DFT results

| compound | space group | functional | ⟨ħω_p⟩ [eV] |
|---|---|---|---|
| rhombohedral Nb1 O2 Ti1 | No. 166 | r²SCAN, from the Fermi surface | 3.12 |
| hexagonal Bi1 Nb1 S2 | No. 187 | r²SCAN+rVV10, from the Fermi surface | 5.25 |